At the PBEsol on HSE06 geometries level, the vacancy-S pair (v(C)–S(C)) in 4H-SiC (P63mc, no. 186) (4H polytype, charge +1, spin 1/2, on the hexagonal site of C and the quasi-cubic site of C, about Cs symmetry, nucleus: C with 4 Si at 1.87 to 1.90 Å, 1.88 Å from the atom with the most spin, mean of 2 alike) shows an isotropic ¹³C hyperfine coupling a of 18.4 MHz, an axial ¹³C hyperfine coupling b (A∥ = a + 2b) of 7.26 MHz and a net spin on the atom (in its Voronoi cell) of 0.069 electrons. At the HSE06 level, the Mg-As pair (Mg(C)–As(C)) in diamond (C) (charge 0, spin 1/2, about C3v symmetry, nucleus: C with 4 C at 1.52 to 1.55 Å, 2.79 Å from the atom with the most spin, mean of 3 alike) shows an isotropic ¹³C hyperfine coupling a of 9.03 MHz, an axial ¹³C hyperfine coupling b (A∥ = a + 2b) of 1.76 MHz, a net spin on the atom (in its Voronoi cell) of 0.013 electrons, a net s spin on the atom (in its PAW sphere) of 0.001 electrons and a net p spin on the atom (in its PAW sphere) of 0.008 electrons. According to HSE06, C on Al's site next to a vacancy of Al in alpha-Al2O3 (R-3c) (charge +1, spin 3/2, about C1 symmetry, nucleus: C with 3 O at 1.28 to 1.29 Å, part of the defect, 6.88 Å from the atom with the most spin) (remark: a state with opposed spins is lower; the ground state is unsure) has an isotropic ¹³C hyperfine coupling a of 0.01 MHz, an axial ¹³C hyperfine coupling b (A∥ = a + 2b) of 0.29 MHz and a net spin on the atom (in its Voronoi cell) of 0.000 electrons.